Formula; Space group; System; Functional; Calculated band gap [eV]
Li2TaO3; C2/m, #12; C2/m ordering; LDA; 0.25